compound; case; method; remark; result
Ce-doped monoclinic HfO2 (P21/c) with 12.5% of the cations substituted and the dopants clustered on neighboring sites; stress-free, Hf28Ce4O64 cell; r2SCAN+rVV10; not checked against measurements; calculated bandgap (counting any defect levels) 2.39 eV
HfO2 in the orthorhombic Pbcn structure with 6.25% Ce substitution on the cation sublattice; clamped to the polar phase's (111) plane at +1% biaxial strain, in its own lowest orientation, one quasi-random Hf30Ce2O64 cell; HSE06 on r2SCAN+rVV10 geometries; not checked against measurements; calculated bandgap (counting any defect levels) 4.05 eV
anatase-phase TiO2 with 2 Al substituted for Ti and 1 O atom removed in a cell of 8 formula units; lowest arrangement found, stress-free, space group P-1; HSE06 on r2SCAN+rVV10 geometries; "not checked against measurements; the anatase cell is partly reconstructed; a lower form of the anatase cell exists"; calculated bandgap 4.42 eV
P42/nmc tetragonal Hf0.5Zr0.5O2, Sc on 12.5% of cation sites, compensating O vacancies on 3.12% of O sites; clamped to the polar phase's (001) plane at 0% biaxial strain, in its own lowest orientation, one quasi-random Hf14Zr14Sc4O62 cell; HSE06 on r2SCAN+rVV10 geometries; not checked against measurements; calculated bandgap (counting any defect levels) 5.67 eV
O-deficient, Fe-doped monoclinic ZrO2 (P21/c), 12.5% of cation sites holding Fe and 3.12% of O sites empty for charge neutrality; stress-free, one quasi-random Zr28Fe4O62 cell; r²SCAN; not checked against measurements; calculated bandgap (counting any defect levels) 1.93 eV
Ruddlesden-Popper Sr3Zr2O7; (001) film at +2% biaxial strain, space group Cmc21; HSE06 on r2SCAN+rVV10 geometries; not checked against measurements; calculated bandgap 5.12 eV
Er:HfO2 in the antipolar Pbca phase, 6.25 cation% Er, with compensating V_O on 1.56% of O sites; stress-free, one quasi-random Hf30Er2O63 cell; HSE06 on r2SCAN+rVV10 geometries; "not checked against measurements; 4f levels left out"; calculated bandgap (counting any defect levels) 5.46 eV
wurtzite-structure AlN containing 37.5 at.% magnesium and 12.5 at.% molybdenum relative to total cations; stress-free, one quasi-random Al24Mg18Mo6N48 cell; r²SCAN; "the same calculation in HSE06 missed its lab check; an electronic state is unsure"; calculated bandgap (counting any defect levels) 0.03 eV
wurtzite GaN with Lu on 4.17% of the cation sites; stress-free, one quasi-random Ga46Lu2N48 cell, uniform polarization reversal through the layered hexagonal structure; HSE06 on r2SCAN+rVV10 geometries; -; calculated bandgap (at the transition state) 2.67 eV
monoclinic (P21/c) HfO2 with La on 6.25% of the cation sites, Al on 6.25% of the cation sites and compensating vacancies on 3.12% of the O sites; stress-free, one quasi-random Hf28La2Al2O62 cell; PBEsol; not checked against measurements; calculated bandgap (counting any defect levels) 4.07 eV
Ga:Hf0.5Zr0.5O2 in the antipolar Pbca phase, 6.25 cation% Ga, with compensating V_O on 1.56% of O sites; clamped to the polar phase's (001) plane at -1% biaxial strain, in its own lowest orientation, one quasi-random Hf15Zr15Ga2O63 cell; r²SCAN; not checked against measurements; calculated bandgap (counting any defect levels) 4.20 eV
HfO2 (polar orthorhombic Pca2₁) doped with Ba on 3.12% of the cation sublattice and charge-balanced by vacancies on 1.56% of O sites; (001) film at -3% biaxial strain, one quasi-random Hf31BaO63 cell, uniform polarization reversal with the polar and spacer layers swapping roles; HSE06 on r2SCAN+rVV10 geometries; -; calculated bandgap (at the transition state) 5.70 eV
anatase TiO2; (100) film at -1% biaxial strain, space group Imma; LDA; not checked against measurements; calculated bandgap 2.08 eV
layered hexagonal (held flat) GaN with La on 8.33% of the cation sites; clamped to the wurtzite phase's (0001) plane at 0% biaxial strain, one quasi-random Ga44La4N48 cell; LDA; the same calculation in HSE06 missed its lab check; calculated bandgap (counting any defect levels) 1.72 eV
Hf0.5Zr0.5O2 + 6.25 at.% Ce (cation basis), orthorhombic Pbca, antipolar; clamped to the polar phase's (001) plane at +2% biaxial strain, in its own lowest orientation, one quasi-random Hf15Zr15Ce2O64 cell; r²SCAN; not checked against measurements; calculated bandgap (counting any defect levels) 2.38 eV
anatase polymorph of TiO2 with 1 Mg and 2 Ta incorporated substitutionally at Ti sites for every 16 formula units; lowest arrangement found, stress-free, space group P-4m2; DD-PBE0 on r2SCAN+rVV10 geometries; not checked against measurements; calculated bandgap 3.66 eV